cubic intermetallic LiZrPtGa (F4̄3m) by r2SCAN meta-GGA → volume 15.7 A^3/atom
orthorhombic VRhAs (vanadium rhodium arsenide) (Pnma) by r2SCAN meta-GGA → bulk elastic modulus 170 GPa